Computed values

Within r2SCAN+rVV10//rev-vdW-DF2, COH* → CO* + H* on Al/Ru-terminated RuAl(110) (remark: not checked against measurements; the slab's lower magnetic state isn't used) is found to have a reaction energy (each species adsorbed separately) of -1.10 eV.
The Ta-La pair (Ta_{Hf}–La_{Hf}) in ordered Hf₀.₅Zr₀.₅O₂ in Pc (polar orthorhombic phase, Hf and Zr in alternate (001) planes, charge +1, spin 1/2, about C1 symmetry, nucleus: Ta with 7 O at 1.87 to 2.27 Å, part of the defect, 3.75 Å from the atom with the most spin) was studied in PBEsol on HSE06 geometries (remark: a lower, rearranged state exists), where its net spin on the atom (in its Voronoi cell) equals 0.000 electrons.
Within PBEsol, diffusion of the pair of substitutional P and a vacancy on Al sites along the Σ5 (210)[001] symmetric tilt grain boundary in L12 Al3Sc (remark: not checked against measurements) is found to have a segregation energy from the same defect in bulk Al3Sc (negative if bound) of -1.63 eV.
the elementary step Ni(CH₂CHCH₂)* + H* → Ni* + CH₃CHCH₂* on Ni₂Al₃(101̄1) with Al termination was studied in harmonic transition-state theory on optB88-vdW//rev-vdW-DF2 (remark: the same calculation in rev-vdW-DF2 missed its lab check on barriers; the surface itself rearranges; the saddle is only one stage's, and another may be higher; a lower minimum than the products' lies just after the saddle; DFT didn't follow the whole path), where its log10 of the backward rate constant in s⁻¹ (300 °C, per site at unit coverages) equals 2.4.